First-principles data

At the r2SCAN level, Li₂EuGeS₄ (space group I4̄2m, no. 121) shows a magnetic moment of 0.00 Bohr magnetons per atom.

At the r2SCAN+U level, Sr2MnSn2O8 (space group C2/m) shows a magnetic moment of 0.00 Bohr magnetons per atom.

At the r2SCAN level, La₃BeCrS₇ (space group P6₃, no. 173) shows a magnetic moment of 0.00 Bohr magnetons per atom.

At the r2SCAN level, tetragonal bilayer strontium ruthenate shows a magnetic moment of 0.34 Bohr magnetons per atom.

According to r2SCAN, Gd2SiO5 (space group P21/c) has a magnetic moment of 0.00 Bohr magnetons per atom.

According to r2SCAN, Ag₂CrF₈ (space group P1̄, no. 2) has a magnetic moment of 0.00 Bohr magnetons per atom.

At the r2SCAN+U+rVV10 level, In₄Ti₃Br₁₂ (space group Cm, no. 8) shows a magnetic moment of 0.00 Bohr magnetons per atom.

According to r2SCAN+U, Ca₃ZnCoO₆ (space group C2/c, no. 15) has a magnetic moment of 0.00 Bohr magnetons per atom.

According to r2SCAN+rVV10, C₁₆H₁₂MnN₂O₄ (space group P1̄, no. 2) has a magnetic moment of 0.00 Bohr magnetons per atom.

At the r2SCAN+U level, SrMoO3 (space group P4/mmm) shows a magnetic moment of 0.00 Bohr magnetons per atom.

According to r2SCAN, MnThSe₃ (space group Cmcm, no. 63) has a magnetic moment of 0.00 Bohr magnetons per atom.

At the r2SCAN level, double perovskite barium ytterbium niobate shows a magnetic moment of 0.10 Bohr magnetons per atom.

According to r2SCAN+U+rVV10, brucite-type manganese hydroxide has a magnetic moment of 0.00 Bohr magnetons per atom.

According to r2SCAN+U, Y₂NiCoO₆ (space group P2₁/c, no. 14) has a magnetic moment of 0.30 Bohr magnetons per atom.

At the r2SCAN level, Ga-1212 (Sr₂YCu₂GaO₇) shows a magnetic moment of 0.00 Bohr magnetons per atom.

According to r2SCAN+U, CrSnSbO₆ (space group P4₂nm, no. 102) has a magnetic moment of 0.00 Bohr magnetons per atom.

At the r2SCAN+U level, Ba₂Ni₃F₁₀ (space group C2/m, no. 12) shows a magnetic moment of 0.00 Bohr magnetons per atom.

At the r2SCAN level, Sr₄BiO₇ (space group P2₁, no. 4) shows a magnetic moment of 0.08 Bohr magnetons per atom.

According to r2SCAN, RbFe2S3 (space group Cmcm) has a magnetic moment of 0.00 Bohr magnetons per atom.

At the r2SCAN+U level, sodium manganese carbonophosphate (space group P2₁/m, no. 11) shows a magnetic moment of 0.00 Bohr magnetons per atom.

At the r2SCAN+U level, GaVO2 (space group C2/m) shows a magnetic moment of 0.00 Bohr magnetons per atom.

According to r2SCAN, RuO(SO₄) (space group C2/c, no. 15) has a magnetic moment of 0.00 Bohr magnetons per atom.

According to r2SCAN, Y₃PN₅ (space group I4/mcm, no. 140) has a magnetic moment of 0.08 Bohr magnetons per atom.

According to r2SCAN+U, K2VO(P2O7) (space group P4bm) has a magnetic moment of 0.00 Bohr magnetons per atom.

According to r2SCAN+U, Ca₂AlMoO₆ (space group P2₁/c, no. 14) has a magnetic moment of 0.10 Bohr magnetons per atom.

According to r2SCAN, Sc₄Co₇Ge₆ (space group Im3̄m, no. 229) has a magnetic moment of 0.00 Bohr magnetons per atom.

At the r2SCAN level, mäkinenite (nickel(II) selenide) shows a magnetic moment of 0.00 Bohr magnetons per atom.

According to r2SCAN, BaFe₂P₂ (space group I4/mmm, no. 139) has a magnetic moment of 0.00 Bohr magnetons per atom.

According to r2SCAN+U, ZnNiF₄ (space group Cmmm, no. 65) has a magnetic moment of 0.00 Bohr magnetons per atom.

At the r2SCAN+U level, Sr2FeSbO6 (space group I4/m) shows a magnetic moment of 0.00 Bohr magnetons per atom.

According to r2SCAN, KYb(BH4)4 (space group C2/c) has a magnetic moment of 0.00 Bohr magnetons per atom.

According to r2SCAN, Ba2SrIrO6 (space group Fm-3m) has a magnetic moment of 0.00 Bohr magnetons per atom.